DFT results

1. FeRbO6I in P312, #149, (11-20) face, 10.1 Å slab: vdW-DF-cx magnetic moment 0.3 μ_B/atom
2. Zn2Cd4STe5 in Cm, #8, Se on the Te site (SeTe) (site 1 of 5), substituted fraction x = 1/15: r²SCAN unit cell dimension a 19.37 angstrom, unit-cell edge length b 4.425 angstrom, length of lattice vector c 8.860 angstrom, mean dopant-site bond length (CN = 4) 2.614 angstrom, lattice volume change on a per-atom basis -1.127 %
3. Al3ZnRu2 in P4/mmm, #123, Ag on the Zn site (AgZn), substituted fraction x = 1/4: SevenNet-0 (machine-learned potential) energy of substitution -0.1 eV
4. LaCsS2 in R-3m, #166, As on the S site (AsS), substituted fraction x = 1/14: HSE computed widest DOS gap near the Fermi level EF 1.278 eV, computed ε(lowest unoccupied) − ε(highest occupied) 1.005 eV, cell spin magnetic moment 1 μ_B, highest spin moment of any atom 0.341 μ_B
5. ordered Zr0.5Ti0.5NbN2 in P3m1, #156, (11-20) face, 7.5 Å slab: r²SCAN DOS within ~0.2 eV of EF 0.525 states/eV per atom
6. La2PdCu in Amm2, (010) surface, 5.9 Å film: GGA-PBEsol specific surface energy 1.1 J m⁻²
7. Ir15CdV16 in I4/mmm, #139: GGA-PBEsol DOS within ~0.4 eV of EF 0.960 states/eV per atom
8. Ba2SeTe in Pmmn: SevenNet-0 (machine-learned potential) average volume per atom 40 Å³ per atom
9. AuRhMg2 in P4/mmm, #123: GGA-PBEsol DOS within ~0.4 eV of EF 0.288 states/eV per atom
10. ZnMg5 in R32, #155, Ga on the Zn site (GaZn), substituted fraction x = 1/8: SCAN+rVV10 DOS within ~0.4 eV of EF 0.321 states/eV per atom
11. ordered Ga0.8Al0.2P0.4Sb0.6 in R3m, #160, Cd on the Ga site (CdGa) (site 3 of 4), substituted fraction x = 1/16: r2SCAN+D3(BJ)+SOC (remark: doubtful: it includes the strain energy of another functional's geometry) energy of substitution 0.3 eV
12. PdSrSb in P63/mmc, #194: r²SCAN DOS within ~0.4 eV of EF 0.700 states/eV per atom
13. HfAgZn, (11-20) film, about 9 Å thick, with Mg for the outermost Ag: HISS WF 4.4 eV
14. Tl3TaS4 in I-43m, Mo substituting for Ta, 1 in 4: r²SCAN energy of substitution 2.3 eV
15. PtK2TeSe in C2/m, #12: PET-OMAD-S (machine-learned potential) heat of formation -0.8 eV per atom
16. Pt14MoNb in P4/mmm, #123, neutral Pt-site vacancy (VPt) (site 1 of 5), supercell of 32 atoms: GGA-PBEsol DOS within ~0.4 eV of EF 0.954 states/eV per atom
17. Rb2NaRhCl6 in P-3m1, (10-10) surface, 12.0 Å film: GGA-PBEsol computed smallest direct gap 1.790 eV
18. Pd3Te in I-4, #82: GGA-PBEsol (remark: without LO-TO splitting) highest phonon wavenumber at q = 0 (without LO–TO splitting) 195 cm-1
19. Zr2Ti3N5 in Immm, (010) surface, 4.4 Å film: HISS (remark: doubtful: it includes the strain energy of another functional's geometry) specific surface energy 1.6 J m⁻²
20. FeMgCs2H6 in P-3m1, #164: PET-OMat-S (machine-learned potential) average volume per atom 17 Å³ per atom
21. Ag3Au2 in Immm, #71, (010) face, 8.2 Å slab: r2SCAN+rVV10 (remark: doubtful) DOS within ~0.2 eV of EF 0.247 states/eV per atom
22. Cr2S3Se in P3m1: HSE computed widest DOS gap near the Fermi level EF 0.628 eV, computed ε(lowest unoccupied) − ε(highest occupied) 0.628 eV
23. La2PoH4 in R-3m, #166, neutral H-site vacancy (VH) (10-fold site), supercell of 49 atoms: r2SCAN+rVV10 cell spin magnetic moment 1 μ_B, highest spin moment of any atom 0.057 μ_B
24. ZnCd2S3 in Cm, #8, As on the S site (AsS) (site 5 of 6), substituted fraction x = 1/18: GGA-PBEsol (remark: doubtful) cell spin magnetic moment 0.344 μ_B, highest spin moment of any atom 0.085 μ_B